- ordered Mg₀.₂₅Zn₀.₇₅S₀.₅Se₀.₅ [Pmm2]: GGA-PBEsol bulk modulus B 66 GPa
- Cr₃Fe [P6₃/mmc]: HSE (remark: doubtful: it relaxed to a cell whose proportions differ from the given one's by over 8%) DOS within ~0.2 eV of EF 1.049 states/eV per atom
- Fe₆AlGe [P6̄m2], FM spin arrangement: WC DOS within ~0.2 eV of EF 0.770 states/eV per atom, degree of spin polarisation around EF -8.24 %, highest spin magnetic moment among all atomic sites 2.066 μB
- ordered K₀.₅Na₀.₅TlCl₄ [I4̄], uniaxially strained by -3% along [100]: r²SCAN mean atomic volume 28.4 Å^3/atom